Calculations on K5 Te3 (No. 87) with r2SCAN+rVV10 yield a Δa/a (%) per 1% ΔV/V of 0.31 and a relative change in cell parameter c (%) for a relative volume change of 1% of 0.37.
Calculations on wollastonite-type CaGeO3 with r2SCAN yield a Δa/a (%) per 1% ΔV/V of 0.32, a percent change in lattice parameter b per 1% change in volume of 0.30 and a relative change in cell parameter c (%) for a relative volume change of 1% of 0.40.